{"compound": "Ni-In compound NiIn3", "space_group": "P42/mnm, no. 136", "system": "(100) surface plane, film thickness 13.5 Å", "method": "DFT-PBEsol", "density of states within about 0.2 eV of the Fermi energy [states/eV per atom]": 0.541}
{"compound": "Pd5SnSe2 (palladium tin selenide)", "system": "neutral Sn on the Se site in a sheet, 32 atoms/cell", "method": "DFT-PBEsol", "remark": "doubtful", "WF [eV]": 4.84}
{"compound": "HfP2O6ClF", "space_group": "P3m1, no. 156", "method": "HSE12s", "remark": "doubtful: it includes the strain energy of another functional's geometry", "enthalpy of mixing ΔH_mix from the P-3m1 end members HfP2O6F2 and HfP2O6Cl2 [meV atom⁻¹]": -15.70}
{"compound": "InGa3Al8As12 (indium gallium aluminum arsenide)", "space_group": "Cm, no. 8", "method": "SCAN", "remark": "doubtful: it includes the strain energy of another functional's geometry", "E_form [eV/atom]": -0.52}
{"compound": "YScFe2CGe2", "space_group": "Cm", "system": "neutral Fe-on-C antisite, 28-atom cell, from the pure elements", "method": "r2SCAN+rVV10", "E_f [eV]": 3.46}
{"compound": "MgY3Pd2CuAl2", "space_group": "Amm2", "system": "neutral Mg-on-Al antisite, 36-atom cell", "method": "WC", "density of states within about 0.4 eV of the Fermi energy [states/eV per atom]": 0.637}
{"compound": "Sc4SiPS2", "space_group": "I-4m2, no. 119", "method": "MACE-MPA-0 (machine-learned potential)", "cell volume per atom [Å^3/atom]": 18.6}
{"compound": "Pb4SnS3Se2", "space_group": "Imm2, no. 44", "system": "Ag incorporated on the Pb sublattice (site 4 of 4), 1 out of 12", "method": "r2SCAN+SOC", "remark": "doubtful: it includes the strain energy of another functional's geometry", "substitution energy E_sub [eV]": 1.13}
{"compound": "Ca2MgAsBi", "space_group": "Cmc21, no. 36", "method": "DFT-r2SCAN", "E_form [eV/atom]": -1.08}
{"compound": "Pd3Tl2Se2 (palladium thallium selenide)", "space_group": "R-3m, no. 166", "method": "DFT-r2SCAN", "bulk modulus B [GPa]": 54}
{"compound": "Fe4Pd4Ni5", "space_group": "I4/m", "system": "(100) surface, 14.0 Å film", "method": "DFT-r2SCAN", "magnetization M [Bohr magnetons per atom]": 1.34}
{"compound": "stannite Ag2CdGeSe4", "space_group": "I-42m", "method": "DFT (LDA)", "calculated band-gap energy [eV]": 0.00}
{"compound": "RbAuTe", "space_group": "P63/mmc", "system": "K substituting for Rb, 1 in 8", "method": "DFT-r2SCAN", "substitution energy E_sub [eV]": 0.05}
{"compound": "Hf2ZrS4Se2", "space_group": "P3m1", "system": "Te substituting for Se (next to 3 Hf), 1 in 8", "method": "r2SCAN+rVV10+SOC", "substitution energy E_sub [eV]": 0.97}
{"compound": "MoAs2 (molybdenum arsenide)", "space_group": "C2/m, no. 12", "system": "(010) surface plane, film thickness 9.8 Å", "method": "DFT-r2SCAN", "average distance from each atom to its closest neighbor [Å]": 2.541, "slab thickness between the outermost nuclei [Å]": 8.597, "shortest interatomic contact [Å]": 2.461}
{"compound": "Sr2Pd4Sn3As (strontium palladium tin arsenide)", "space_group": "P-4m2, no. 115", "system": "neutral Sn on the Pd site (site 1 of 3), 30-atom supercell, elemental reference states", "method": "DFT-PBEsol", "E_f [eV]": 0.83}
{"compound": "Pt2AuZn6", "space_group": "C2/m", "system": "Ag substituting for Zn (next to 3 Au, 4 Pt and 5 Zn), 1 in 24", "method": "HSEsol", "density of states within about 0.4 eV of the Fermi energy [states/eV per atom]": 0.217}
{"compound": "MgTe (magnesium telluride)", "space_group": "P42/mnm, no. 136", "system": "(100) surface plane, film thickness 15.5 Å", "method": "DFT-r2SCAN", "valence band maximum below the vacuum level [eV]": 6.36}
{"compound": "Ni-Pt-Ag compound Ni2Pt2Ag5", "space_group": "Immm, no. 71", "method": "DFT-PBEsol", "density of states within about 0.4 eV of the Fermi energy [states/eV per atom]": 0.959, "spin polarization near the Fermi level [%]": -22.64, "largest atomic spin magnetic moment [μ_B]": 0.328, "enthalpy of mixing ΔH_mix from the I4/mmm end members Ni4Ag5 and Pt4Ag5 [meV atom⁻¹]": -24.73}
{"compound": "Mn-Fe-Ni compound MnFe2Ni2", "space_group": "R-3m, no. 166", "method": "HISS", "calculated band-gap energy [eV]": 0.00}
{"compound": "MgBeZnTe3 (magnesium beryllium zinc telluride)", "space_group": "P3m1, no. 156", "system": "(11-20) surface plane, film thickness 10.6 Å", "method": "DFT-HSE06", "E_vac − E_CBM [eV]": 3.16}
{"compound": "Sr2Ir", "space_group": "Fm-3m", "method": "DFT-HSE06", "calculated band-gap energy [eV]": 0.00}
{"compound": "K2NaZnF6 (potassium sodium zinc fluoride)", "system": "(110) film, approximately 9 Å thick", "method": "DFT-HSE06", "calculated band-gap energy [eV]": 0.00}
{"compound": "spinel CdIn2O4", "system": "neutral interstitial Na atom, 28 atoms/cell", "method": "DFT (LDA)", "calculated largest energy gap near the Fermi level [eV]": 0.760, "calculated gap between the highest occupied and lowest unoccupied levels [eV]": 0.000}
{"compound": "In2Al4As3Sb3", "space_group": "Cm", "method": "DFT-r2SCAN", "E_form [eV/atom]": -0.36}
{"compound": "Pt6In8Si", "space_group": "R-3", "method": "r2SCAN+SOC", "cell volume per atom [Å^3/atom]": 19.5}
{"compound": "Gd-Zn-Sn compound GdZnSn2", "space_group": "P4/nmm, no. 129", "system": "(101) surface plane, film thickness 11.9 Å", "method": "DFT-HSE06", "magnetization M [Bohr magnetons per atom]": 1.79}
{"compound": "SbSeO", "system": "sheet", "method": "DFT-PBEsol", "unit-cell edge length a [Å]": 3.675, "b lattice parameter [Å]": 14.60, "z_max − z_min of the atomic positions [Å]": 1.909}
{"compound": "Rh2ZnB (rhodium zinc boride)", "space_group": "P21/m, no. 11", "system": "neutral vacancy on the Zn sublattice, 32-atom supercell, elemental reference states", "method": "SOGGA11", "remark": "doubtful: it includes the strain energy of another functional's geometry", "E_f [eV]": 1.41}
{"compound": "Mn-Ga compound MnGa4", "space_group": "R-3m, no. 166", "system": "Cu incorporated on the Ga sublattice, 1 out of 24", "method": "DFT-r2SCAN", "density of states within about 0.4 eV of the Fermi energy [states/eV per atom]": 0.246, "total spin magnetic moment of the cell [μ_B]": 0.000, "largest atomic spin magnetic moment [μ_B]": 1.877}
{"compound": "Co5Al6", "space_group": "C2/m", "system": "Pt substituting for Co (14-fold site), 1 in 15", "method": "DFT-HSE06", "substitution energy E_sub [eV]": -1.31}
{"compound": "Au-Cu-Sn compound Au4Cu4Sn", "space_group": "I4/m, no. 87", "method": "DFT-r2SCAN", "density of states within about 0.2 eV of the Fermi energy [states/eV per atom]": 0.290}